Computed values

amorphous HfO2 with 2 F substituted for each O at 2.5 per nm², from the bare surface, recoil ejection of HfF from the surface, kick along the outward normal to the group HfF as a whole, which has 2 Hf-O and 2 Hf-F bonds to the surface and whose Hf lies 1.83 Å below the highest atom, 1.19 nm² cell at 0 K, one trajectory after a recoil of 17.18 eV, the departing fragment being the kicked atoms with any ligands that hung on them, less any that have broken away by r²SCAN molecular dynamics (remark: a learned potential made the glass) → kinetic energy of the departing fragment along the surface normal at t = 144.86 fs 3.25 eV, kinetic energy of the departing fragment along the surface normal at t = 177.14 fs 2.16 eV